With r2SCAN, we obtain for AlSr2GeP [P21/m] a mean nearest-neighbor distance d_NN(P) of 2.275 Å.